Within GGA-PBEsol, a neutral O vacancy in wurtzite MgO [P63mc] (36-atom cell, Mg-rich) (remark: doubtful: it includes the strain energy of another functional's geometry) is found to have a formation energy of 0.80 eV.